Calculated properties

crystal & symmetry & system & functional & remark & result \\
\hline
theta-alumina & - & N-on-O substitution, at the O site with 4 Al neighbors (average distance 1.93 Å), spin moment 1 μB in the 0 charge state and 0 μB in the -1 charge state, with the 0 charge state in a metastable structure & hybrid DFT (HSE06) & the carrier changes its orbital on the way; such barriers missed their lab check, and real ones can be far lower & classical capture barrier from the configuration-coordinate curves (electron capture at charge 0) 1.35 eV; Marcus capture barrier (electron capture at charge 0) 1.49 eV; Marcus capture barrier (hole capture at charge -1) 0.02 eV \\
bare (001) surface of monoclinic HfO$_2$ & - & Xe atom (bonded to 2 F) of intact adsorbed XeF2, at a coverage of 0.95/nm² & PBEsol ΔSCF on r²SCAN+rVV10 geometries & not checked against measurements; the surface is metastable, as it has a lower form; at best metastable, as a reacted form is lower; less sure, as electrons probably drifted into a level that the hole pulls down & core-level Xe 3d5/2 binding-energy shift (relative to Xe bonded to 2 F in gaseous XeF2) -1.78 eV \\
excess Sb atom in non-crystalline TiSi & - & atom relaxed after insertion at the largest voids, unweighted mean over sites & PBEsol on r²SCAN geometries & not checked against measurements; a learned potential made the glass & solution energy (against bulk Sb) 1.00 eV \\
wurtzite BeO & P63mc & B on Be's site next to a vacancy of Be, in its lowest form at each charge & DFT (r2SCAN) & not checked against measurements & relaxation volume (charge -1, Fermi level at the valence band top) 0.7 Å³; relaxation volume (charge -1, Fermi level at the conduction band bottom) -7.2 Å³; slope of the formation energy with tensile biaxial strain in the (001) plane (charge -1, Fermi level at the valence band top) -70 meV/%; slope of the formation energy with tensile strain under uniaxial stress along [100] (charge -1, Fermi level at the valence band top, minimum over orientations) -29 meV/%; slope of the formation energy with tensile strain under uniaxial stress along [100] (charge -1, Fermi level at the valence band top, maximum over orientations) -25 meV/% \\
the transition state of the gas-phase silylation WOF4 + SiHCl3 → WO(SiCl3)F3 + HF & - & singlet path & ωB97X-V & - & W-F distance (breaking bond) 2.14 Å; W-F Mayer bond order (breaking bond) 0.43; H-Si distance (breaking bond) 1.83 Å; H-Si Mayer bond order (breaking bond) 0.38; W-Si distance (forming bond) 2.90 Å; W-Si Mayer bond order (forming bond) 0.46 \\
Hf-O bond breaking by acid hydrolysis (H$_3$O⁺, aqueous) in the Hf(OH)$_3$-OHf(OH)$_3$ cluster model of HfO$_2$ & - & 4 additional explicit water molecules, 1 M etchant, hydrolysis & LC-ωPBE-D3(BJ)/SMD//B3LYP-D4 & this method missed its lab check; the metal has fewer neighbors than in many solids, so may react far more easily than its film; the metal may hold too few waters; ωB97M-V's barriers on metals are below measured ones; forms with a further bridge, which can be much lower, were left out & Gibbs energy barrier at 25 °C (largest rise from the reactants or any minimum reached first) 59.5 kJ/mol; log10 of the Eyring rate per bond in s⁻¹ (25 °C, 1 mol/L of etchant) 2.4 \\
polar orthorhombic (Pca21) HfO2 with Be on 3.12% of the cation sites and compensating vacancies on 1.56% of the O sites & - & (111) film at -2% biaxial strain, one quasi-random Hf31BeO63 cell, uniform polarization reversal through the tetragonal structure & DFT (LDA) & the same calculation in r2SCAN+rVV10 missed its lab check; the tetragonal structure is distorted; real films switch at far lower fields & intrinsic coercive field from the path's steepest slope (forward) 14.5 MV/cm; intrinsic coercive field from the path's steepest slope (backward) 15.4 MV/cm \\
a Si dangling bond (backed by two Si and one O) near the interface of HfSiO4 on Si(001) & - & 0.7 Å into the Si from interface 1, the upper (001) face of Si against HfSiO4, total charge 0, reaction: Si• + H2O → Si-OH + H & r²SCAN + harmonic transition-state theory & one path at one site in one model; the released atom ends up bonded, not free; more than one step, with one saddle converged; only H's modes are counted; no tunnelling; not checked against measurements & kinetic isotope effect on the reverse rate, hydrogen over deuterium (at 125 °C) 2.3; kinetic isotope effect on the reverse rate, hydrogen over deuterium (at 400 °C) 1.8 \\
ordered Hf$_{0.5}$Zr$_{0.5}$O$_2$ & Pc, No. 7 & vacancy on the O sublattice adjacent to a Si-on-Hf substitution, 2Hf+1Zr-coordinated O site (mean 2.11 Å), net spin polarization 0 μB in the 0 charge state and 1 μB in the -1 charge state, 0 state taken in its metastable configuration & hybrid DFT (HSE06) & the host also self-traps holes; such energies were too low in their lab check & vertical emission energy if radiative (hole capture at charge -1) 3.59 eV \\
gaseous AlCl(NHMe) & - & name: chloro(methylamido)aluminium & G0W0@ωB97X-D3(BJ)//ωB97X-D3(BJ) & not checked against measurements & binding energy of occupied level 1 (counted from the highest, with levels of like energy grouped) 8.5 eV; binding energy of occupied level 2 (counted from the highest, with levels of like energy grouped) 9.5 eV; binding energy of occupied level 3 (counted from the highest, with levels of like energy grouped) 11.9 eV; binding energy of occupied level 4 (counted from the highest, with levels of like energy grouped) 12.7 eV; binding energy of occupied level 5 (counted from the highest, with levels of like energy grouped) 13.8 eV; binding energy of occupied level 6 (counted from the highest, with levels of like energy grouped) 14.9 eV \\
Re cluster of 6 atoms on β-Si$_3$N$_4$(10-10) carrying 4.5 NH$_2$/nm² and 4.5 NH/nm² & - & energetically preferred flat adsorption geometry & r²SCAN+rVV10 & - & shortest Re-Re distance within the cluster 2.19 Å; shortest distance to a surface N atom 2.15 Å; net Bader charge on the cluster -0.05 e; net Hirshfeld spin moment on the cluster 1.9 μB; adhesion energy against the free cluster frozen in this shape (positive if bound) 4.78 eV \\
amorphous oxide of In and Ga in the atomic ratio 1:2 & - & O atom (bonded to 3 Ga; 2.62 Å from the defect) at an O vacancy holding one H (charge -1; as H on metal; the missing O was bonded to 1 In and 2 Ga; nearest metals Ga at 1.6 Å, In at 1.7 Å, Ga at 2.1 Å, Ga at 3.2 Å and Ga at 3.8 Å) & DFT (r2SCAN) & not checked against measurements; a learned potential made the glass; metals trap two of the electrons, and in HSE06 such forms are almost never as stable as charge +1; without the cell's charged background, about 0.2 eV higher per unit of positive charge; with the core hole its sign may differ & initial-state O 1s binding-energy shift (relative to its element's mean in the defect-free film) 0.25 eV; initial-state O 1s binding-energy shift (relative to the same atom without the defect) -0.15 eV \\
hafnium silicate & I4$_1$/amd, No. 141 & F-on-O substitution adjacent to an Al-on-Si substitution, charge +1, spin 1/2, about C1 symmetry, nucleus: F with 1 Al at 1.73 Å and 2 Hf at 2.19 to 2.48 Å, part of the defect, 2.78 Å from the atom with the most spin & PBEsol on HSE06 geometries & in a test radical the isotropic part was over 25% off the all-electron value & isotropic ¹⁹F hyperfine coupling a -4.51 MHz; axial ¹⁹F hyperfine coupling b (A∥ = a + 2b) 5.64 MHz \\
gaseous BH2(AsH3) & - & name: (arsine)dihydridoboron & binary-encounter-Bethe (BEB) theory on Hartree-Fock orbitals with an ωB97M-V threshold & this method missed its lab check & peak total electron-impact ionization cross section 8.27 Å² \\
clean AlN(11-20) & - & reaction N2H4(g) → N2H3* + H* (dissociative adsorption; N2H3 goes to the Al atom and H to the N atom) at two bonded surface atoms (bare Al and bare N), 1.07 nm² cell & r²SCAN+rVV10 & charges from the smooth valence density & Bader charge of the reacting Al atom at the transition state 2.40 e; Bader charge of the reacting H atom at the transition state 0.47 e \\
the gas-phase protolysis AlH(CH3)2 + (CH3)2NNH2 → AlH(CH3N(CH3)NH)(CH3) + CH4 & - & - & PBE0-D3(BJ)//ωB97X-D3(BJ) & - & reaction enthalpy at 298 K -107.4 kJ/mol \\
otherwise H-covered 3C-SiC(001)-2×1 & - & reaction H(g) + SiH2Cl* → SiH2* + HCl(g) (abstraction by a radical) at a surface Si atom, H* on an Si next to the site, 1.52 nm² cell & r²SCAN+rVV10 & - & zero-point correction to the activation barrier (from the adsorbed state) -0.01 eV; zero-point correction to the transition-state energy (relative to the separated reactants) 0.02 eV; zero-point correction to the adsorption energy before reaction 0.03 eV; zero-point correction to the reaction energy (from the separated reactants to the separated products) 0.09 eV \\
amorphous oxide of Ga and Zn in the atomic ratio 5:1 & - & O atom (bonded to 3 Ga at 1.84 to 1.96 Å), quenched structure 4, no defects & DFT (r2SCAN) & such values missed their lab check; a learned potential made the glass & quadrupole coupling C_Q of ¹⁷O 5.31 MHz; field-gradient asymmetry η 0.41 \\
the aqueous oxidation of the Ge-Si bond of GeH2(OH)-SiH3 (a cluster model of SiGe) by H2O2 with F⁻ & - & 3 further explicit waters, etchant at 1 mol/L, its parts already together, multistep oxidation & PBE0-D3(BJ)/SMD//B3LYP-D4 & this method missed its lab check; the change with temperature is unreliable; ωB97M-V's barriers for Ge and SiGe are far above those from measured etch rates & log10 of the Eyring rate per bond in s⁻¹ (80 °C, 1 mol/L of preassociated etchant) 1.1 \\
reaction ScCl3* + Si* → ScCl2* + SiCl* on Sc/Si-terminated ScSi(010) (axes c < a < b) & - & - & rev-vdW-DF2 & this method puts whole depositions too far uphill; a bond is so stretched that an adsorbate may be little more than its pieces & reaction energy (each species adsorbed separately) 1.80 eV \\
clean Cu(111) surface & - & C atom (in CH3; bonded to 3 H, and to 3 Cu of the surface) of the adsorbed product of the step AlMe2(OiPr) → AlMe(OiPr)* + Me*, at a coverage of 1.14/nm² & RPBE ΔSCF on r²SCAN+rVV10 geometries & its lab check passed, but had no case like this; the product may have lower forms & core-level C 1s binding energy (from the Fermi level, calibrated to one measured line) 283.77 eV \\
gaseous Mo(NH2)3Cl2 & - & - & ωB97X-D3(BJ) & - & dipole moment 1.86 D \\
freestanding anatase (I41/amd) TiO$_2$ (100) slab with 8 cation layers & - & 2×1 cell, 2 × (O → 2 Cl) on each face, 72 Å² cell & one-shot HSE06 on r²SCAN+rVV10 orbitals and geometries & this method missed its lab check; the k-mesh can miss a band edge & ionisation energy (from the bulk band edge, mean of both faces) 9.50 eV \\
isolated gallium adatom on TiN(111) with NH groups filling all nitrogen sites of the next growth layer & - & - & r²SCAN+rVV10 & this method missed its lab check on metal adatoms; an idealized termination & adsorption energy from the free atom (negative if bound) -2.448 eV \\